Simulation summary

Task: estimate the rev-vdW-DF2 result for Ti(C2H4)CpCl2 adsorbed on Al-terminated γ-TiAl(110).
Answer: longest Ti-Cl bond length in the adsorbate 2.54 Å

Q: What does PBEsol on HSE06 geometries give for the point defect Mg<sub>Ti</sub> in tetragonal strontium titanate (charge -1, spin 1/2, about C1 symmetry, nucleus: Mg with 6 O at 2.02 to 2.10 Å, part of the defect, 2.1 Å from the atom with the most spin) (remark: this charge is never the stable one; some of the distortion may be the host's own; the isotropic part lacks core polarization)?
A: The A<sub>iso</sub>(²⁵Mg) is 0.36 MHz and the magnesium-25 anisotropic HFCC b defined by A∥ = a<sub>iso</sub> + 2b is -0.31 MHz.

Task: estimate the PW6B95-D3(BJ)//ωB97X-D3(BJ) result for the vapor-phase ligand metathesis of PtF<sub>6</sub> with AlH<sub>3</sub> giving PtHF<sub>5</sub> and AlH<sub>2</sub>F (remark: not checked against measurements; a species has a lower, rearranged form; strong spin-orbit coupling is left out).
Answer: ΔH<sub>rxn</sub> at 298 K -289.2 kJ/mol

Q: What does ωB97X-D3(BJ) give for gaseous SeO2(OH)2⁻ (doublet, anion of: dihydroxodioxoselenium)?
A: The zero-point vibrational energy is 0.882 eV, the harmonic frequency of the softest vibrational mode is 157 cm^-1 and the largest harmonic wavenumber is 3819 cm^-1.

Task: estimate the r2SCAN+rVV10 result for the reaction [C7H17NO2Si]H* + HfCl4 → [C7H17NO2Si]HfCl3* + HCl at a full inhibitor layer of (3-aminopropyl)triethoxysilane (bound by APTES + H* → SiC7H18NO2* + C2H6O; 1.4 per nm²) on amorphous SiO<sub>2</sub> with 4.1×10¹⁴ OH/cm² (A = 1.45 nm² per cell) (remark: not checked against measurements; one patch of a glass that a learned potential made; the slab has a lower form).
Answer: reaction energy from the separated reactants to the separated products 0.77 eV

Q: What does ωB97M-V//ωB97X-D3(BJ) give for gaseous BMe(NH2)2 (name: diamino(methyl)borane)?
A: The N 2p character of the vertically ionized orbital is 100 % and the RMS radius of the vertically ionized orbital is 1.6 Å.

Q: What does HSE06 ΔSCF on r2SCAN geometries give for the W<sub>In</sub>–O<sub>i</sub> complex in InGaZnO<sub>4</sub> (IGZO) (P2/m, No. 10) (Ga and Zn ordered in rows, charge +3, on the In site with 6 O at 2.17 to 2.23 Å and the O site with 1 Ga at 1.94 Å and 3 In at 2.21 to 2.23 Å, atom: In with 7 O at 2.13 to 2.63 Å, 3.4 Å from the defect) (remark: such values missed their lab check, which had only other elements)?
A: The In 3d core-level shift relative to the same site in the perfect crystal is 1.14 eV and the In 3d core-level binding energy shift relative to the average over In sites in the perfect crystal is 1.12 eV.

Task: estimate the r2SCAN result for a Ga atom (bonded to 4 O; 3.36 Å from the defect) at interstitial H (charge -1; as H on metal; nearest metals Ga at 1.6 Å, Ga at 2.5 Å, In at 2.7 Å, Ga at 2.9 Å and Ga at 3.4 Å) in amorphous multicomponent oxide with In, Ga and Zn cations in a mole ratio of 1:4:1 (remark: such values missed their lab check; a learned potential made the glass; usually not the lowest form at this charge).
Answer: gallium-71 quadrupolar coupling C_Q -14.5 MHz and quadrupolar asymmetry 0.58

Q: What does PBEsol give for a-Al<sub>8</sub>Mo<sub>3</sub> (structure obtained by quenching the liquid) (remark: a learned potential made the glass)?
A: The DOS at the Fermi level is 0.45 states/(eV atom) and the energy above the C2/m crystal is 0.273 eV/atom.

Task: estimate the HSE06 result for the point defect W<sub>Mg</sub> in sellaite (magnesium fluoride).
Answer: ZPL energy for electron capture by the +2 charge state 5.70 eV, Franck–Condon relaxation energy on electron trapping by the +2 charge state 1.63 eV, mean phonon energy E<sub>ph</sub> for capture of an electron by the +2 charge state 74 meV, lower limit of the Huang-Rhys parameter for electron capture at q = +2 22.0, classical CC-diagram barrier to nonradiative electron trapping by a defect of charge +2 2.54 eV and luminescence band maximum for radiative capture of an electron by the defect with charge +2 4.07 eV

Task: estimate the HSE06 on r2SCAN+rVV10 geometries result for wz-AlN with a cation-site Sc concentration of 16.7% ((0001)-oriented film at +1% epitaxial strain, biaxial, one Al<sub>40</sub>Sc<sub>8</sub>N<sub>48</sub> special quasirandom structure, uniform switching through the hexagonal layered (h-BN-type) phase).
Answer: calculated energy gap (at the transition state) 3.21 eV

Task: estimate the optB88-vdW//rev-vdW-DF2 result for the CH(CH<sub>3</sub>)CH<sub>2</sub>CH<sub>2</sub>CH<sub>2</sub>CH<sub>2</sub> ring adsorbed on Ru(0001) (remark: the same calculation in rev-vdW-DF2 missed its lab check on binding energies).
Answer: harmonic Gibbs free energy of adsorption at 10 Pa and 200 °C 0.34 eV, harmonic Gibbs free energy of adsorption at 10 Pa and 300 °C 0.60 eV and harmonic Gibbs free energy of adsorption at 10 Pa and 400 °C 0.85 eV

Task: estimate the r2SCAN+rVV10 result for a surface Ru atom (bonded to 6 Al and 4 Ru, and to 2 C and Co of the adsorbate; 0.2 Å above the adsorbate-free surface's top heavy atom) beside intact adsorbed Co(CO)3(NO) on bare RuAl (110) substrate (coverage = 1.00/nm2) (remark: at best metastable, as a reacted form is lower).
Answer: shortest Ru–Al bond length 2.57 Å, Ru-Al bond length (max) 2.76 Å, lower end of the Ru–Ru bond-length range 2.90 Å, maximum Ru–Ru bond length 3.12 Å, shortest Ru–C bond length to the adsorbate 2.07 Å and longest surface–adsorbate Ru–C bond 2.11 Å

Task: estimate the transition-state theory on r2SCAN+rVV10 result for atomic Co on a single SnS<sub>2</sub> sheet (1T polytype, isolated adatom) (remark: this method missed its lab check on barriers; may depend on the cell and k-mesh).
Answer: rate constant k<sub>hop</sub>(25 °C) per path, easiest direction 2.4e-07 s⁻¹, rate constant k<sub>hop</sub>(100 °C) per path, easiest direction 0.0022 s⁻¹, rate constant k<sub>hop</sub>(250 °C) per path, easiest direction 72 s⁻¹ and rate constant k<sub>hop</sub>(400 °C) per path, easiest direction 23000 s⁻¹

Task: estimate the r2SCAN result for an O atom (neighbours Zn at 2.02 Å (which has 4 O), Zn at 2.06 Å (4 O), Zn at 2.08 Å (4 O), In at 2.13 Å (5 O); 2.32 Å from the defect) at an O vacancy (charge +2; the missing O was bonded to 3 In and 2 Zn; nearest metals Zn at 2.2 Å, In at 2.4 Å, In at 2.4 Å, Zn at 2.4 Å and In at 2.6 Å) in a-In-Zn-O (cation ratio In:Zn = 1:2) (remark: such values missed their lab check; a learned potential made the glass).
Answer: ¹⁷O quadrupole coupling constant (C_Q) 3.48 MHz and quadrupolar asymmetry 0.49

Task: estimate the harmonic transition-state theory on optB88-vdW//rev-vdW-DF2 result for the decomposition of surface-bound Mo(OH)Cl<sub>4</sub> to surface-bound MoOCl<sub>4</sub> and hydrogen adatom on Mo(111) (remark: the same calculation in rev-vdW-DF2 missed its lab check on barriers; only an estimate, as no saddle converged; a reactant or product has no intact minimum; further bonds break past the saddle).
Answer: log10 k<sub>f</sub>(200 °C) in s⁻¹ 0.0, log10 k<sub>f</sub>(300 °C) in s⁻¹ 2.2 and log10 k<sub>f</sub>(400 °C) in s⁻¹ 3.8

Q: What does rev-vdW-DF2//r2SCAN+rVV10 give for bis(ethylcyclopentadienyl)ruthenium adsorbed on a full inhibitor layer of butanal (bound by butanal → C4H7O* + ½ H2; 6.1 per nm²) on bare Co(0001) slab (A = 1.47 nm² per cell) (remark: not checked against measurements)?
A: The molecular ΔE<sub>ads</sub> (negative for binding) is -0.45 eV.

Task: estimate the r2SCAN result for a Zn atom (bonded to 4 O; 2.16 Å from the defect) at an O vacancy holding one H (charge +1; as H on metal; the missing O was bonded to 2 In, 1 Ga and 1 Zn; nearest metals In at 2.1 Å, Zn at 2.2 Å, In at 2.2 Å, Ga at 2.4 Å and In at 3.6 Å) in amorphous multicomponent oxide with In, Ga and Zn cations in a mole ratio of 10:1:1 (remark: not checked against measurements; a learned potential made the glass; without the cell's charged background, about 0.2 eV higher per unit of positive charge; with the core hole its sign may differ).
Answer: initial-state chemical shift of the Zn 1s binding energy from its mean in the defect-free film 0.71 eV and change in the atom's initial-state Zn 1s binding energy on introducing the defect 0.68 eV

Task: estimate the r2SCAN+rVV10 with PBEsol's Born charges and ε∞ result for Ba-alloyed SrTiO<sub>3</sub> perovskite with 3 Ba on the Sr sublattice per 4 formula units (lowest arrangement found, (001) film clamped to the lattice of SrMoO3, space group Pm, pseudocubic axes a ≤ b, single domain at 0 K and fixed strain) (remark: this method missed its lab check; for one orientation of the dopants; the cell is polar, so this may be a frozen ferroelectric's response; omits the quantum motion that keeps real SrTiO3 non-polar).
Answer: effective dielectric constant perpendicular to the film plane over a ±1 MV/cm field range 50.1, out-of-plane polarization change ΔP<sub>⊥</sub> under a field of 1 MV/cm applied in the stiffer sense 3.70 μC/cm² and out-of-plane energy storage density at 1 MV/cm (stiffer polarity) 1.77 J/cm³

Q: What does r2SCAN give for the point defect V<sub>Si</sub> in Ti<sub>5</sub>Si<sub>3</sub> (pentatitanium trisilicide) (P6<sub>3</sub>/mcm, No. 193) (remark: not checked against measurements; a lower path may exist; uses lower magnetic states in which it wasn't relaxed)?
A: The pressure derivative of the migration enthalpy, ∂H<sub>m</sub>/∂p, for jumps within the basal plane is 9.6 Å^3, the Vineyard attempt frequency in the basal plane is 46 THz and the unstable-mode frequency (magnitude) at the saddle point for a jump in the ab plane is 2.3 THz.

Task: estimate the r2SCAN+rVV10 result for wurtzite AlN with Gd on 41.7% of the cation sites (stress-free, one quasi-random Al28Gd20N48 cell) (remark: this method missed its lab check).
Answer: electronic dielectric constant in the basal plane 5.68 and optical dielectric constant along the c-axis 5.70

Task: estimate the HSE06 ΔSCF on r2SCAN+rVV10 geometries result for a surface N atom (bonded to 3 Si; 3.2 Å below the surface's top heavy atom) of a-Si<sub>3</sub>N<sub>4</sub> with 4.3 NH<sub>2</sub>/nm² and 4.3 NH/nm² (remark: its lab check passed, but had no case like this; one small patch, and a learned potential made the glass; the surface is metastable, as it has a lower form).
Answer: N 1s XPS binding energy on the vacuum scale with single-line experimental calibration 400.49 eV

Q: What does RPBE give for palladium cluster (n = 6) on a bare TiN(111) substrate with an titanium-terminated surface (lowest total energy among the structures sampled, no cluster-surface reaction) (remark: the same calculation in r2SCAN+rVV10 missed its lab check; a larger cell may hold a lower, longer shape; the slab's magnetism may be an artefact)?
A: The binding energy per atom relative to free atoms (positive = bound) is 4.14 eV, the fragmentation energy into adsorbed clusters of 4 and 2 atoms is 0.37 eV and the fragmentation energy into adsorbed clusters of 3 and 3 atoms is 0.43 eV.

Q: What does PBEsol give for the point defect Sn<sub>Hf</sub> in monoclinic hafnium oxide (defect charge of -2)?
A: The interatomic distance r(Sn–O) to the 7th closest O atom is 2.53 Å and the bond-stretching force constant k between Sn and its 7th closest O atom is 0.3 eV/Å².

Task: estimate the harmonic transition-state theory on optB88-vdW//rev-vdW-DF2 result for the reaction Ir(Cp)* → Ir* + (Cp)* on Ir(211) (remark: the same calculation in rev-vdW-DF2 missed its lab check on barriers; no saddle, and the path may rise further).
Answer: log10 k<sub>f</sub>(200 °C) in s⁻¹ 7.6, log10 k<sub>f</sub>(300 °C) in s⁻¹ 8.5, log10 k<sub>f</sub>(400 °C) in s⁻¹ 9.2 and log10 of the reverse reaction rate per site in s⁻¹ at unit coverages and 300 °C 8.8

Task: estimate the HSE06 on r2SCAN+rVV10 geometries result for wurtzite-type GaN with zinc substituted on 8.33% and silicon on 8.33% of the cation sites (zero stress, single Ga<sub>40</sub>Zn<sub>4</sub>Si<sub>4</sub>N<sub>48</sub> SQS, lowest-energy unconstrained switching path found, 48 f.u. reversed).
Answer: calculated energy gap (at the transition state) 2.89 eV

Task: estimate the r2SCAN result for F_O in the TiN(001)/m-ZrO<sub>2</sub>(010)/TiN(001) stack (N = 9.2×10¹³ cm⁻², 2.0 Å from the electrode's outermost plane at interface 1, site with 1 Ti and 2 Zr bonds) (remark: one site in one model).
Answer: electron transfer to the electrode from the defect (QTAIM/Bader), number of electrons 0.31, length of the shortest bond formed by the F atom, with Zr 2.09 Å and q<sub>B</sub>(F), the net Bader charge -0.81 e

Q: What does r2SCAN with semicore states give for an O atom (bonded to 1 Ga and 3 Zn at 1.84 to 2.22 Å) in amorphous In-Ga-Zn oxide (In:Ga:Zn = 1:1:4) (defect-free, quenched sample 2) (remark: such values missed their lab check; a learned potential made the glass)?
A: The ¹⁷O quadrupole coupling constant (C_Q) is -3.41 MHz.

Q: What does RPBE ΔSCF on r2SCAN+rVV10 geometries give for a C atom (bonded to O and Co, and to Ni of the surface; one of 2 alike) of intact adsorbed CoCp(CO)2 on bare NiAl (110) substrate (coverage = 1.08/nm2) (remark: not checked against measurements)?
A: The XPS chemical shift of C 1s from C bonded to O and Co in gas-phase cyclopentadienylcobalt dicarbonyl, with the work function of the surface before adsorption added is -2.30 eV.

Q: What does r2SCAN+rVV10//rev-vdW-DF2 give for AlClI<sub>2</sub>* → AlClI* + I* on Al/Ir-terminated IrAl(110) (remark: the same calculation in rev-vdW-DF2 missed its lab check)?
A: The forward barrier E<sub>a</sub>,fwd, referenced to the adsorbed reactant is 0.01 eV and the transition-state energy referenced to the vapor-phase reactant is -3.55 eV.

Task: estimate the ωB97X-D3(BJ) result for gaseous RuCpEt (name: (cyclopentadienyl)(ethyl)ruthenium).
Answer: zero-point vibrational energy 4.056 eV

Q: What does r2SCAN give for an extra Mg atom in amorphous Al2O3 (charge 0, mean over cells' lowest sites) (remark: this method missed its lab check; a learned potential made the glass; charge or spin leaves the guest in some cells)?
A: The minimum interatomic distance to Mg is 1.93 Å.